r2SCAN+D3(BJ) gives C5H3I2N (#42) (uniaxial strain ε = -0.75% along [100]) a direction-averaged hole mass m_h (harmonic mean) of 1.013 m0, an E_strain of 0.043 meV/atom and a uniaxial stress σ (positive in tension) of -0.116 GPa. PBEsol predicts that Pb2Hg2SSe3 (#156) has a direction-averaged hole mass m_h (harmonic mean) of 0.513 m0. mBJ gives TlSeO2F (P21/m) a direction-averaged hole mass m_h (harmonic mean) of 2.071 m0. r²SCAN predicts that Cu2CdSiSe2Te2 (#5) (uniaxial strain ε = -3% along [001]) has a direction-averaged hole mass m_h (harmonic mean) of 0.246 m0, an E_strain of 3.080 meV/atom and a uniaxial stress σ (positive in tension) of -1.247 GPa.